Calculated properties

ωB97X-D3(BJ) run on gaseous SnH2 finished: dipole moment μ = 0.59 D
harmonic transition-state theory on optB88-vdW//rev-vdW-DF2 run on surface step Mo(PF3)4* → Mo(PF3)3* + PF3* on molybdenum/silicon-terminated tetragonal MoSi2(110) (remark: the same calculation in rev-vdW-DF2 missed its lab check on barriers; an earlier saddle may be higher; no saddle was found on the path) finished: base-10 logarithm of the forward reaction rate constant in s⁻¹ at 200 °C = 10.4, base-10 logarithm of the forward reaction rate constant in s⁻¹ at 300 °C = 11.0, base-10 logarithm of the forward reaction rate constant in s⁻¹ at 400 °C = 11.5
r²SCAN+rVV10 run on hydroxylated monoclinic ZrO2(-111), with 2.3 terminal OH, 2.3 bridging OH and 2.3 H2O per nm², reaction O-H* + Ti(OiPr)4 → O-Ti(OiPr)3* + iPrOH (first ligand exchange), 1.33 nm² cell finished: d(H–O) at the TS (bond formed) = 1.16 Å, d(Ti–O) at the TS (bond formed) = 1.99 Å, R(O-H) in the transition-state geometry, bond broken = 1.29 Å, R(Ti-O) in the transition-state geometry, bond broken = 2.32 Å, lower bound on ν_imag at the transition state = 724 cm⁻¹
TASK on r²SCAN+rVV10 geometries run on heavily P-doped γ-InSe (R3m), [P] = 1.1×10²¹ cm⁻³ (6.25% of Se sites), layered bulk, q = 0 dopants in a periodic supercell, site adjacent to 3 In on the −z side of its layer, cell fixed at the host r2SCAN+rVV10 lattice, dopant site 3m, spin-orbit coupling not included (remark: not checked against measurements; another form is close in energy, and other methods may prefer it) finished: retained spectral weight (unfolded band, Fermi surface) = 58 %, proportion of the band's wavefunction weight on P sites at E = E_F = 23 %, fraction of the band on the replaced host atom prior to doping, at the Fermi surface = 4.5 %
harmonic transition-state theory on r²SCAN+rVV10//rev-vdW-DF2 run on the reaction Ru(C6H6)(tmm)* → Ru(CH2C(CH)CH2)(C6H6)* + H* on Ru(0001) precovered with 7.5 NH per nm², 1.59 nm² cell, tmm: trimethylenemethane (remark: the same calculation in rev-vdW-DF2 missed its lab check on clean surfaces' barriers; the layer has a lower arrangement that the search missed; may be too fast, as any rise to the separated fragments isn't counted) finished: base-10 logarithm of the forward reaction rate constant in s⁻¹ at 200 °C = 5.3, base-10 logarithm of the forward reaction rate constant in s⁻¹ at 300 °C = 6.6, base-10 logarithm of the forward reaction rate constant in s⁻¹ at 400 °C = 7.5
HSE06 run on an O vacancy near the interface of amorphous SiO2 on amorphous InGaZnO4 (model 2), 3.2 Å into the amorphous InGaZnO4 from interface 1 (remark: one site in one model; one charge is only metastable; the defect moves or rebonds away from this site; a lower state of another sort isn't counted; an unsure charge correction; a lower structure may be missing; this method missed its lab check) finished: (+2/+1) charge transition level above the a-InGaZnO4 VBM = 3.69 eV
r²SCAN run on zinc-blende CdS (space group F-43m), Bi on S's site (remark: the spin is unsure) finished: μ_Bi in the PAW sphere at defect charge state q = 0 = 0.42 μ_B
HSE06 + one-dimensional multiphonon theory run on cassiterite (SnO2), Cr-on-Sn substitution, total magnetization (μB): 1 for q = +1, 2 for q = 0 (remark: the spin is unsure; other routes probably dominate; such values missed their lab check badly, and real capture can be far faster) finished: direct multiphonon-emission cross section for valence-band hole capture at 450 K, q = 0 = 1.2e-18 cm², direct multiphonon hole capture coefficient at 300 K for the defect in charge state 0 = 1.3e-11 cm³/s, thermal activation energy of σ_p near 300 K, hole capture by the defect in charge state 0 = -0.01 eV
HSE06 ΔSCF on r²SCAN geometries run on amorphous InGaZnO4 (cooled at 3 K/ps), O atom (neighbours Zn at 2.03 Å (which has 3 O), In at 2.15 Å (6 O), In at 2.16 Å (6 O), In at 2.31 Å (6 O); 2.64 Å from the defect) at an O vacancy with one H 2.2 Å away (charge -1; as H on metal; the missing O was bonded to 2 Ga and 1 Zn; the metals nearest to the vacant site are Ga at 1.6 Å, Ga at 1.6 Å, Zn at 2.1 Å, Ga at 3.2 Å and Zn at 3.4 Å) (remark: not checked against measurements; a learned potential made the glass; metals trap two of the electrons, and in HSE06 such forms are almost never as stable as charge +1; without the cell's charged background, about 0.2 eV higher per unit of positive charge) finished: E_B(O 1s) − ⟨E_B(O 1s, defect-free film)⟩ = -0.71 eV
rev-vdW-DF2 with HSE06 band edges run on ordered GeSe0.25S0.75 (space group #2), Br-on-S substitution, chemically ordered alloy, 2i position bonded to 3 germanium atoms at 2.44 Å on average, referenced to the pure elemental phases (remark: not checked against measurements) finished: formation energy with the Fermi level at midgap = 0.50 eV, defect charge state q (E_F at midgap) = 1 e
r²SCAN run on regular aluminum–oxygen bond near the interface of Al2SiO5 on GaN(0001), 1.4 Å into the amorphous Al2SiO5 from interface 1, the Ga face, (0001), of GaN against Al2SiO5, total charge 0, reaction: among the atoms of Al-O + HF, a step that breaks O-H, O-Al, O-Al, Al-F, Al-O and Al-F and forms O-H, Al-O, Al-F and Al-O (remark: one path at one site in one model; a more direct path may be much lower; an end point may not be fully relaxed; more than one step, with one saddle converged; not checked against measurements) finished: energy of the transition state with respect to the neutral site plus free HF = 1.29 eV
r²SCAN run on Ca/Hf co-substituted Al0.75Sc0.25N in the layered hexagonal phase, kept flat, with cation-site fractions of 4.17% and 4.17%, respectively, unstressed, disorder represented by a single Al32Sc12Hf2Ca2N48 quasirandom cell (remark: not checked against measurements) finished: lattice parameter a = 3.448 Å, lattice constant c = 4.313 Å
HSE06 run on monoclinic HfO2 (space group P21/c), Ba on Hf's site next to a vacancy of O, on the O site with 3 Hf neighbours at a mean 2.08 Å, net spin 0 μB at charge -2 and 1 μB at charge -3 (remark: such values missed their lab check) finished: Franck–Condon energy E_FC in final charge state -2, from the ground-state geometry of initial charge state -3 = 0.82 eV, Huang–Rhys factor for lattice relaxation after the charge-state change -3 → -2, evaluated in charge state -2 = 21, energy of the effective phonon mode at charge -2, 1D configuration coordinate for the -2/-3 transition = 31 meV, energy of the effective phonon mode at charge -3, 1D configuration coordinate for the -2/-3 transition = 30 meV
DD-RSH-CAM run on tetragonal TiBaO3 (space group #99), K interstitial (remark: the perfect host is probably unstable at 0 K; a lower state may be missing; this method missed its lab check) finished: most positive stable charge state = 1 e, minimum stable charge q_min = 0.00 e
rev-vdW-DF2 run on reaction Ir(acac)3(g) + 3/4 CH3OH(g) → Ir(s) + 3 Hacac(g) + 3/4 CO(g), Hacac: acetylacetone (enol), acac: acetylacetonate (remark: this method missed its lab check, putting depositions too far uphill) finished: reaction energy (electronic) = -0.20 eV, free energy change of the reaction at 200 °C, 1 bar of each gas = -2.17 eV, free energy change of the reaction at 300 °C, 1 bar of each gas = -2.53 eV, free energy change of the reaction at 400 °C, 1 bar of each gas = -2.89 eV
optB88-vdW//rev-vdW-DF2 run on reaction Sc(N(CH3)2)3(g) + SiH3N(CH3)2(g) → ScSi(s) + 4 CH3NCH2(g) + 7/2 H2(g) (remark: this method missed its lab check, putting depositions too far uphill) finished: reaction energy (electronic) = 4.25 eV, free energy change of the reaction at 200 °C, 1 bar of each gas = 0.10 eV, free energy change of the reaction at 300 °C, 1 bar of each gas = -0.62 eV, free energy change of the reaction at 400 °C, 1 bar of each gas = -1.34 eV
harmonic transition-state theory on rev-vdW-DF2 run on the reaction BHCl2* → BHCl* + Cl* on Rh(100) (remark: this method missed its lab check on barriers; further bonds break past the saddle) finished: base-10 logarithm of the forward reaction rate constant in s⁻¹ at 200 °C = 12.7, base-10 logarithm of the forward reaction rate constant in s⁻¹ at 300 °C = 12.7, base-10 logarithm of the forward reaction rate constant in s⁻¹ at 400 °C = 12.7, common logarithm of the rate constant of the back reaction in s⁻¹ per site, at 300 °C and unit coverages = 8.0, log₁₀ of the surface reaction probability per collision from the gas phase at 300 °C = 0.0
one-shot HSE06 on r²SCAN+rVV10 orbitals and geometries run on freestanding Hf0.5Zr0.5O2 membrane with (100) faces and 6 cation layers, derived from the polar oIII polymorph (Pca2_1), c-axis polar, Hf and Zr planes alternating, (1×2) cell, no adsorbates, 2 In substituted for Hf and 1 O vacancy in each 51 Å² cell, dopants in the cation layer just below the surface at the face of lower vacuum level before doping (remark: not checked against measurements) finished: incorporation energy per In dopant from C-type In2O3, with monoclinic HfO2 as by-product = 0.672 eV per In
rev-vdW-DF2 run on hydroxylated hexagonal La2O3(0001), with 10.0 OH per nm², band of the antisymmetric La-O stretch of O bonded to Hf and three La (one mode per cell) at the reacting site after the step O-H* + O-HfCl3* → (O)2HfCl2* + HCl (earlier: HfCl4 binds at O-H and loses Cl as HCl), 1.2 nm² cell (remark: one of several forms of this termination; the product may have lower forms) finished: avg. bond length (stretching bonds) = 2.438 Å
harmonic transition-state theory on RPBE//rev-vdW-DF2 run on Cl loss from SiCl3OH* to give SiCl2OH* and Cl* on the Si-terminated (110) facet of Mo3Si already carrying 11.8 O adatoms per nm², slab area 1.35 × 10⁻¹⁴ cm² per cell (remark: the surface itself rearranges; the layer rearranges into a lower form than its reference; the layer has a lower arrangement that the search missed) finished: common logarithm of the rate constant of the back reaction in s⁻¹ per site, at 300 °C and unit coverages = 3.1
harmonic transition-state theory on r²SCAN+rVV10//rev-vdW-DF2 run on dissociation of adsorbed Al(CH3)2Cl into adsorbed Al(CH3)Cl and CH3 on the Al/Rh-terminated RhAl(110) surface bearing 3.0 PF3 per nm², slab area 1.01 × 10⁻¹⁴ cm² per cell (remark: the same calculation in rev-vdW-DF2 missed its lab check on clean surfaces' barriers; may be too fast, as any rise to the separated fragments isn't counted) finished: base-10 logarithm of the forward reaction rate constant in s⁻¹ at 200 °C = 12.7, base-10 logarithm of the forward reaction rate constant in s⁻¹ at 300 °C = 12.7, base-10 logarithm of the forward reaction rate constant in s⁻¹ at 400 °C = 12.7, log10(reaction probability per collision from the gas) at 300 °C, site blocking by the layer ignored = 0.0
RPBE//rev-vdW-DF2 run on CH3NC(CH3)NCH2 loss from surface-bound Co(CH3NC(CH3)NCH2), with both fragments remaining adsorbed, on Co/Si-terminated CoSi2(110) (remark: this method puts whole depositions too far uphill) finished: Δ_rE for separately adsorbed species = -0.81 eV
LAK ΔSCF on r²SCAN geometries run on a-InGaZnO (In:Ga:Zn = 1:2:1), In atom (neighbours O at 2.04, 2.12, 2.15, 2.17 and 2.19 Å; nearest metal Ga at 3.06 Å), defect-free, melt-quenched sample 8 (remark: not checked against measurements; a learned potential made the glass) finished: E_B(In 3d) − ⟨E_B(In 3d, defect-free film)⟩ = 0.39 eV
r²SCAN run on a-In-Hf-O (In:Hf = 5:1) containing an H_i defect, average over samples (remark: a learned potential made the glass; not checked against measurements; the RPA puts such levels lower in energy) finished: depth of the (+1/-1) level below the conduction band edge with each charge state at its most stable site and only the hydride counted at -1 = -1.09 eV